## WMo2Hf3C3N3 (P31m, No. 157)
DFT-PBE results
remark: doubtful: it includes the strain energy of another functional's geometry
formation enthalpy: -0.58 eV/atom